Computed values

TiB2 [P6/mmm], N trapped at a vacancy of B, N next to 3 B / r2SCAN / vibrational energy ħω of N in the fixed host (lowest of three modes) 48 meV / vibrational energy ħω of N in the fixed host (middle of three modes) 56 meV / vibrational energy ħω of N in the fixed host (highest of three modes) 56 meV